Computed values

Within MS-B86bl, Au substituting for Al in aluminum nitride (AlN) (space group F4̄3m) (1 in 16) is found to have a substitution energy E_sub of 7.71 eV. Within r²SCAN, Na substituting for Ca in Ca₄AlSn₃ (space group C2/c) (1 in 16) (remark: doubtful) is found to have a substitution energy E_sub of 0.87 eV. Within r²SCAN, Sb substituting for Si in Cu₂FeSiSe₄ (space group Fmm2) (1 in 4) is found to have a substitution energy E_sub of 1.58 eV. Within MS0, vanadium substituting for Cd (site 1 of 3) in Mg₃Cd₃Se₂Te₄ (space group P3m1) (1 in 9) (remark: doubtful: it includes the strain energy of another functional's geometry) is found to have a substitution energy E_sub of 0.26 eV.